Computed values

With r2SCAN+rVV10, we obtain for the (40-1) surface of CrTa2Se6 in C2/m (ending in Se over Ta) a tensile surface stress averaged over directions of 0.3 N/m.

Calculations on the rhombohedral HfNb3O6 (21-34) surface in R-3, No. 148 (top layer Hf0.5Nb0.5O2 (out of HfNb3O6), then Hf0.5Nb2.5O4 (out of HfNb3O6) and HfNb3O6) with DFT (r2SCAN) yield a tensile surface stress averaged over directions of -0.2 N/m.

With r2SCAN+U, we obtain for the trigonal SrCoRuO6 (11-20) surface in P312, No. 149 (top layer 2 O, then O) a tensile surface stress averaged over directions of 0.8 N/m.

With DFT (r2SCAN), we obtain for the tetragonal RuZn3 (101) surface in I4/mmm, No. 139 (top layer half a plane of Zn, then Zn, Zn and Ru) a tensile surface stress averaged over directions of 1.8 N/m.

Calculations on the (101) surface of Ta5Ge3 in I4/mcm (ending in half a plane of Ta over Ge, Ta, Ge, Ta, Ge and 3 Ta) with DFT (r2SCAN) yield a tensile surface stress averaged over directions of 2.7 N/m.

Calculations on the monoclinic SrV(AsO4)2 (001) surface in C2/m, No. 12 (top layer half a plane of Sr, then O) with r2SCAN+U yield a tensile surface stress averaged over directions of -0.3 N/m.

Calculations on the gamma-Ti3O5 (132) surface (top layer Ti3O5, then Ti3O5) with DFT (r2SCAN) yield a tensile surface stress averaged over directions of -0.7 N/m.

Calculations on the cubic GeV4S8 (100) surface (top layer 2 S, then 2 S and 2 V) with DFT (r2SCAN) yield a tensile surface stress averaged over directions of 1.2 N/m.